First-principles data

La3Y9Sc7Ga12SbO48 [R3] by TASK → calculated excess of the least direct gap over the band gap in TASK 0.07 eV
ScSbSe [P4/nmm], (0 0 1) face by DFT-r2SCAN → surface energy 0.48 J/m2
RuP4 (ruthenium phosphide) [P2_1/c], temperature: 600, bands: hse06, carriers: holes, doping: 19 by perturbation theory (r²SCAN) → electronic permittivity, as AMSET was given it 15.6
Sc4Sb3Se [Cmmm], (2 0 1) face by DFT-r2SCAN → surface energy 0.51 J/m2